Simulation summary

transition state of the gas-phase ligand exchange InCp + Al(CH3)3 → In(CH3) + Al(CH3)2Cp, reaction path with spin multiplicity 1 by ωB97X-D3(BJ) → forming Al–C bond length 2.26 Å, forming-bond Al-C Mayer BO 1.97